Formula  Symmetry  Theory  E_form [eV atom⁻¹]
RbMo2O4  C2/c  r2SCAN meta-GGA  -2.05